DFT results

1. anti-Ruddlesden-Popper Sr4Sb2O (space group I4/mmm): SevenNet-l3i5 (machine-learned potential) C44 15.89 GPa, Poisson's ratio from the Hill-averaged bulk and shear moduli 0.289, isotropic aggregate VP 3.656 km/s, aggregate shear-wave velocity VS 1.990 km/s, Debye temperature (elastic) 210.1 K
2. Au3In4 (space group I4/mmm): DFT-LDA DOS within ~0.2 eV of EF 0.289 states/eV per atom
3. copper(II) chloride, isolated sheet, -1.5% in-plane uniaxial strain perpendicular to the shortest lattice vector: PBEsol+U (remark: doubtful: it relaxed to a cell whose proportions differ from the given one's by over 8%) CBM depth below vacuum 6.05 eV
4. lithium zinc nitride (space group F-43m): PBEsol+D3 minimum optical phonon frequency ω_min at the Γ point (imaginary modes negative) 362.0 cm⁻¹